Calculated properties

Q: What does r2SCAN+rVV10 give for the tetragonal CrIr4 (001) surface (space group I4/m, no. 87) (film thickness 5.7 Å)?
A: The net magnetic moment is 0.37 μB per atom.

Q: What does DFT (PBEsol) give for the cubic VMnCoSi (110) surface (space group F-43m, no. 216) (film thickness 7.9 Å)?
A: The net magnetic moment is 0.02 μB per atom.

Q: What does DFT (PBEsol) give for the tetragonal SmRuGe (100) surface (space group P4/nmm, no. 129) (film thickness 8.5 Å)?
A: The net magnetic moment is 1.88 μB per atom.

Task: estimate the DFT (r2SCAN) result for monoclinic AgCrP2S6 (space group P2/c, no. 13) (remark: not the ground state).
Answer: net magnetic moment 0.30 μB per atom

Task: estimate the DFT (PBEsol) result for Co2Cu4AgAl (space group Pmm2).
Answer: net magnetic moment 0.21 μB per atom

Q: What does DFT (r2SCAN) give for the rhombohedral Ti3In2 (10-11) surface (space group R-3m, no. 166) (film thickness 11.7 Å) (remark: doubtful)?
A: The net magnetic moment is 0.53 μB per atom.

Task: estimate the LDA (VWN) result for CrRh3 (space group Pm-3m).
Answer: net magnetic moment 0.28 μB per atom

Q: What does DFT (PBEsol) give for the rhombohedral CoPdNi5 (11-20) surface (space group R3m, no. 160) (film thickness 5.0 Å)?
A: The net magnetic moment is 0.80 μB per atom.

Task: estimate the DFT (LDA) result for monoclinic VSnPt2Se8 (space group C2/m, no. 12).
Answer: net magnetic moment 0.12 μB per atom

Q: What does DFT (PBEsol) give for orthorhombic FeCo4Pt5 (space group Pmmm, no. 47)?
A: The net magnetic moment is 1.22 μB per atom.

Task: estimate the r2SCAN+D3(BJ) result for the (10-10) surface of RhPt2Zn (space group R-3m) (7.9 Å film) (remark: doubtful).
Answer: net magnetic moment 0.28 μB per atom

Q: What does DFT (r2SCAN) give for the orthorhombic Co6Ni3Cu (010) surface (space group Amm2, no. 38) (film thickness 12.3 Å)?
A: The net magnetic moment is 1.37 μB per atom.

Q: What does DFT (PBEsol) give for the tetragonal CrBr2 (001) surface (space group P4_2/mnm, no. 136) (film thickness 5.6 Å)?
A: The net magnetic moment is 1.33 μB per atom.

Q: What does rev-vdW-DF2 give for the rhombohedral MnIr2Al4 (0001) surface (space group R-3m, no. 166) (film thickness 20.1 Å)?
A: The net magnetic moment is 0.44 μB per atom.

Task: estimate the HSE12 result for the M-type GdTaO4 (010) surface (space group C2/c, no. 15) (film thickness 16.5 Å).
Answer: net magnetic moment 1.17 μB per atom

Task: estimate the TASK result for rhombohedral CsErS2 (space group R-3m, no. 166).
Answer: net magnetic moment 0.75 μB per atom